Computed values

At the HSE06 level, CsO3RbSe [P-3m1] shows a calculated least direct gap of 5.75 eV and a calculated band gap with spin-orbit coupling of 5.56 eV.
According to r²SCAN, ordered Ba0.5Ca0.5PtGa2 [Amm2] has a quadrupole coupling size (Ca) of 3.29 MHz and a highest NQR line (Ca) of 0.646 MHz.